Simulation summary

At the BEEF-vdW level, a V$_{Pd}^{0}$ center (site 1 of 5) in AgPd$_{14}$Sc in P4/mmm, #123 (vs. pure elements, 32 atoms/cell) (remark: doubtful: it includes the strain energy of another functional's geometry) shows a formation energy of 1.17 eV. According to HSE06 hybrid DFT, a neutral vanadium antisite on the Ni site (next to 8 Ni, 2 Si and 2 V) in Ni$_6$VSi in P4/mmm, #123 (vs. pure elements, 32 atoms/cell) (remark: doubtful: it includes the strain energy of another functional's geometry) has a formation energy of 0.18 eV. At the DFT (PBEsol) level, a Ga$_{As}^{0}$ center in Ga$_4$N$_2$AsSb in P$\bar{4}$m2, #115 (vs. pure elements, 32 atoms/cell) shows a formation energy of 1.06 eV. According to vdW-DF2, a V$_{P}^{0}$ center in AlInPAs in I2$_1$2$_1$2$_1$, #24 (vs. pure elements, 32 atoms/cell) (remark: doubtful: it includes the strain energy of another functional's geometry) has a formation energy of 2.46 eV. According to PET-OMat-S (machine-learned potential), a N$_{i}^{0}$ center in PdTa$_2$C in R$\bar{3}$m, #166 (vs. pure elements, 28 atoms/cell) has a formation energy of -0.04 eV. At the SevenNet-l3i5 (machine-learned potential) level, a neutral Ta interstitial in Y3Zr3TaN8 in R-3m (60-atom cell, from the pure elements) shows a formation energy of -0.78 eV. According to r²SCAN+D3(BJ)-ATM, a neutral Al-on-In antisite (site 4 of 5) in In5AlAs6 in Pm (24-atom cell, from the pure elements) (remark: doubtful: it includes the strain energy of another functional's geometry) has a formation energy of -0.34 eV. At the PET-OMat-S (machine-learned potential) level, a V$_{Mn}^{0}$ center in Mn$_3$Nb$_2$Ge in R$\bar{3}$m, #166 (vs. pure elements, 24 atoms/cell) shows a formation energy of 2.12 eV. According to HSE06 hybrid DFT, a V$_{Pt}^{0}$ center (site 3 of 4) in Sn$_2$InPt$_9$ in P4/mmm, #123 (vs. pure elements, 24 atoms/cell) (remark: doubtful: it includes the strain energy of another functional's geometry) has a formation energy of 1.45 eV. According to HSE06 hybrid DFT, a neutral In vacancy in InAlBSb3 in Imm2 (30-atom cell, from the pure elements) (remark: doubtful: it includes the strain energy of another functional's geometry) has a formation energy of 1.19 eV. At the SOGGA level, a N$_{i}^{0}$ center in Th$_3$N$_4$ (thorium(IV) nitride) in R$\bar{3}$m, #166 (28-atom simulation cell, N-rich chemical potentials) shows a formation energy of 1.58 eV. At the r2SCAN meta-GGA level, a V$_{Cd}^{0}$ center (site 3 of 5) in Cd$_5$STe$_4$ in Cm, #8 (vs. pure elements, 30 atoms/cell) shows a formation energy of 2.95 eV.